{"compound": "palladium silicide (Pd2Si)", "space_group": "P-62m", "system": "point defect Cl_i, most stable site, Cl next to 9 Pd and 2 Si, host Si displaced off the lattice sites", "method": "r²SCAN", "remark": "rough, from a coarse k-mesh", "relaxation volume [Å³]": 23.8}
{"compound": "cubic gallium(III) phosphide", "system": "O_P–Mg_Ga center, in its lowest form at each charge", "method": "DD-r²SCAN", "remark": "not checked against measurements", "relaxation volume (charge -2, Fermi level at the valence band top) [Å³]": -8.6, "relaxation volume (charge -2, Fermi level at the conduction band bottom) [Å³]": -2.9, "slope of the formation energy with tensile biaxial strain in the (001) plane (charge -2, Fermi level at the valence band top, minimum over orientations) [meV/%]": 13, "slope of the formation energy with tensile biaxial strain in the (001) plane (charge -2, Fermi level at the valence band top, maximum over orientations) [meV/%]": 142, "slope of the formation energy with tensile strain under uniaxial stress along [110] (charge -2, Fermi level at the valence band top, minimum over orientations) [meV/%]": -45, "slope of the formation energy with tensile strain under uniaxial stress along [110] (charge -2, Fermi level at the valence band top, maximum over orientations) [meV/%]": 89}
{"compound": "trimolybdenum silicide (Mo3Si)", "space_group": "Pm-3n", "system": "He bound to the Mo vacancy, He next to 2 Mo and 4 Si", "method": "r²SCAN", "remark": "rough, from a coarse k-mesh", "relaxation volume [Å³]": -3.6}
{"compound": "wurtzite gallium(III) nitride", "space_group": "P63mc", "system": "Sn_Ga–Cd_Ga center, in its lowest form at each charge", "method": "HSEsol", "remark": "not checked against measurements", "relaxation volume (charge 0) [Å³]": 14.2, "slope of the formation energy with tensile biaxial strain in the (001) plane (charge 0) [meV/%]": -289, "slope of the formation energy with tensile strain under uniaxial stress along [100] (charge 0, minimum over orientations) [meV/%]": -99, "slope of the formation energy with tensile strain under uniaxial stress along [100] (charge 0, maximum over orientations) [meV/%]": -95}
{"compound": "Ti5Si3", "space_group": "P63/mcm", "system": "interstitial N next to a vacancy of Ti, vacancy on the 4d Ti site", "method": "r²SCAN", "remark": "only metastable, as the same atoms are lower as a pair", "relaxation volume (192-site supercell) [Å³]": -1.3, "distance from the defect atom to the nearest Si atom [Å]": 1.77, "distance from the N defect atom to the center of the vacant site [Å]": 1.38}
{"compound": "diamond cubic silicon", "system": "Se_Si–Bi_Si center, in its lowest form at each charge", "method": "HSE", "relaxation volume (charge 0) [Å³]": 17.2, "slope of the formation energy with tensile biaxial strain in the (001) plane (charge 0) [meV/%]": -132, "slope of the formation energy with tensile strain under uniaxial stress along [110] (charge 0, minimum over orientations) [meV/%]": -86, "slope of the formation energy with tensile strain under uniaxial stress along [110] (charge 0, maximum over orientations) [meV/%]": -38}
{"compound": "zinc-blende GaAs", "space_group": "F-43m", "system": "W on Ga's site, in its lowest form at each charge", "method": "r²SCAN", "remark": "the spin is unsure", "relaxation volume (charge 0) [Å³]": 3.4, "slope of the formation energy with tensile biaxial strain in the (001) plane (charge 0, minimum over orientations) [meV/%]": -26, "slope of the formation energy with tensile biaxial strain in the (001) plane (charge 0, maximum over orientations) [meV/%]": -2, "slope of the formation energy with tensile strain under uniaxial stress along [110] (charge 0, minimum over orientations) [meV/%]": -13, "slope of the formation energy with tensile strain under uniaxial stress along [110] (charge 0, maximum over orientations) [meV/%]": -1}
{"compound": "sapphire (aluminum oxide)", "system": "Zr_Al–F_O center, in its lowest form at each charge", "method": "HSE", "remark": "the spin is unsure; not checked against measurements", "relaxation volume (charge 0) [Å³]": 16.8, "slope of the formation energy with tensile biaxial strain in the (001) plane (charge 0) [meV/%]": -287, "slope of the formation energy with tensile strain under uniaxial stress along [100] (charge 0, minimum over orientations) [meV/%]": -194, "slope of the formation energy with tensile strain under uniaxial stress along [100] (charge 0, maximum over orientations) [meV/%]": -54}
{"compound": "rock-salt titanium mononitride", "system": "point defect S_Ti", "method": "GGA-PBEsol", "remark": "not checked against measurements", "relaxation volume [Å³]": 2.4, "slope of the formation energy with tensile biaxial strain in the (001) plane [meV/%]": -72, "slope of the formation energy with tensile strain under uniaxial stress along [100] [meV/%]": -30}
{"compound": "rutile germania", "system": "V_O–Ga_Ge center, in its lowest form at each charge", "method": "DD-r²SCAN", "remark": "not checked against measurements", "relaxation volume (charge -1, Fermi level at the valence band top) [Å³]": 3.4, "relaxation volume (charge -1, Fermi level at the conduction band bottom) [Å³]": -5.0, "slope of the formation energy with tensile biaxial strain in the (001) plane (charge -1, Fermi level at the valence band top) [meV/%]": -150, "slope of the formation energy with tensile strain under uniaxial stress along [100] (charge -1, Fermi level at the valence band top) [meV/%]": -39}
{"compound": "HZO (HfZrO4)", "space_group": "Pc", "system": "V_O–Y_Zr center, an ordered alloy, in its lowest form at each charge", "method": "DD-r²SCAN", "remark": "not checked against measurements", "relaxation volume (charge +1, Fermi level at the valence band top) [Å³]": 4.7, "relaxation volume (charge +1, Fermi level at the conduction band bottom) [Å³]": 6.8, "slope of the formation energy with tensile biaxial strain in the (001) plane (charge +1, Fermi level at the valence band top) [meV/%]": -45, "slope of the formation energy with tensile strain under uniaxial stress along [100] (charge +1, Fermi level at the valence band top) [meV/%]": -28}
{"compound": "4H-silicon carbide", "space_group": "P63mc", "system": "F_i–V_Si center, in its lowest form at each charge", "method": "r²SCAN", "remark": "not checked against measurements", "relaxation volume (charge -2, Fermi level at the valence band top) [Å³]": 8.8, "relaxation volume (charge -2, Fermi level at the conduction band bottom) [Å³]": 8.0, "slope of the formation energy with tensile biaxial strain in the (001) plane (charge -2, Fermi level at the valence band top) [meV/%]": -141, "slope of the formation energy with tensile strain under uniaxial stress along [100] (charge -2, Fermi level at the valence band top, minimum over orientations) [meV/%]": -74, "slope of the formation energy with tensile strain under uniaxial stress along [100] (charge -2, Fermi level at the valence band top, maximum over orientations) [meV/%]": -48}